DFT results

| formula | symmetry | theory | result |
|---|---|---|---|
| ordered Hf$_{0.8}$Zr$_{0.2}$ | I4/m, No. 87 | SevenNet-l3i5 (machine-learned potential) | elastic constant C44 24.41 GPa; Poisson's ratio (Hill average) 0.393; longitudinal speed of sound in a polycrystal 3.395 km/s; transverse speed of sound in a polycrystal 1.424 km/s; elastic Debye temperature 169.3 K |
| Cd1 N1 Zr2 | R$\bar{3}$m, No. 166 | PET-OMat-S (machine-learned potential) | bulk modulus 107 GPa |